Computed values

tetragonal CuTlIn₂ intermetallic (space group #123) by a learned potential, on a structure that the potential relaxed and DFT didn't -> MLIP-relaxed volume (no DFT relaxation) 21.73 A^3/atom, MLIP formation energy (MLIP-relaxed structure, no DFT relaxation) 0.039 eV/atom, ΔE_MLIP vs. competing phases (MLIP-relaxed, not DFT-relaxed) 74 meV/atom
monoclinic tin tantalum oxide (Sn₂Ta₂O₇) (space group #9) by r2SCAN with independent particles and HSE06's gap, at long wavelengths -> Δn(ω→0) in the IPA 0.042, n(0) (IPA) 2.39
CaWO4 (space group P2/c) by HSE06 hybrid DFT -> theoretical VBM–CBM gap 4.97 eV
Rb3Cu3As2 (space group R-3m) by r2SCAN+rVV10 -> wavenumber of the most intense Raman band 202 cm-1, scattering efficiency S of the strongest band at Raman shifts above 50 cm⁻¹ 837.8 10⁻⁹ per cm and steradian, total Raman scattering efficiency above 50 cm⁻¹ (excluding LO modes) 1079.0 10⁻⁹ per cm and steradian, integrated intensity of the dominant Raman line normalised to the sum over all lines above 50 cm⁻¹ (LO lines excluded) 78 %, highest zone-centre vibrational wavenumber excluding the longitudinal-optical (LO) shift 291 cm-1
orthorhombic indium sulfide (In₄S₃) (space group #58) by r2SCAN meta-GGA -> electron effective mass for density of states calculations 0.32 m_0, lightest principal electron mass 0.23 m_0, electron effective mass in the heaviest direction 0.31 m_0, interband spacing to the next-higher band at the electron band edge 0.21 eV, valence-band DOS effective mass 0.57 m_0, minimum eigenvalue of the hole effective-mass tensor 0.20 m_0
chalcopyrite AgGaS2 (space group I-42d) by a calculation of effective masses (r2SCAN on HSE06's structure, without spin-orbit coupling) -> minimum eigenvalue of the hole effective-mass tensor 0.75 m_0, effective hole mass mh* along the direction of largest mass 1.33 m_0, splitting between the top two valence bands at the VBM 0.27 eV, r2SCAN minimum direct CB1–CB2 splitting near the CBM 1.57 eV, closest approach in energy of the top valence band to the next lower band around the VBM 0.20 eV
rhombohedral Sc₂(SO₄)₃ (scandium(III) sulfate) (space group #167) by the Bethe-Salpeter equation (on r2SCAN's bands) -> Bethe-Salpeter binding energy Eb of the first singlet exciton 1.658 eV, E(first bright exciton) − E(S1) 171 meV, energy spacing from the lowest singlet exciton (S1) to the first nondark one 163 meV, total oscillator strength per unit volume of the lowest-energy bright exciton 0.30 per nm³, f_osc (first bright exciton, optimal polarization) 0.3 per nm³, singlet–triplet exchange splitting of the lowest exciton 52.9 meV
antifluorite lithium sulphide by the Bethe-Salpeter equation (on r2SCAN's bands) -> Bethe-Salpeter binding energy Eb of the first singlet exciton 0.481 eV, E(first bright exciton) − E(S1) 0.000 meV, energy spacing from the lowest singlet exciton (S1) to the first nondark one 0.000 meV, total oscillator strength per unit volume of the lowest-energy bright exciton 18.54 per nm³, f_osc (first bright exciton, optimal polarization) 18.5 per nm³
triclinic ruthenium molybdenum selenide (RuMo₂Se₄) (space group #2) by r2SCAN meta-GGA -> formation energy per atom -0.68 eV/atom
CsCl-type CaPd by DFT (PBE) -> atomic volume 22.1 A^3/atom
Na2CdSnS4 (space group P2/m) by r2SCAN+rVV10 -> atomic volume 20.8 A^3/atom
Hf4ZnSi (space group P4/mcc) by DFT-LDA -> formation energy per atom -0.45 eV/atom
orthorhombic Sb₂O₂Te (space group #42) by r2SCAN meta-GGA -> ρ 5.85 g cm⁻³, atomisation energy per atom 3.48 eV/atom
hexagonal antiperovskite Ba₃SbN by r2SCAN+rVV10, averaged at 300 K -> mean hole effective mass mh* 0.33 m_0
Na3SeF (space group Pm-3m) by r2SCAN meta-GGA -> ε(0) 10.8
tetragonal radium gold silicide (RaAu₂Si₂) (space group #139) by r2SCAN meta-GGA -> atomic volume 22.4 A^3/atom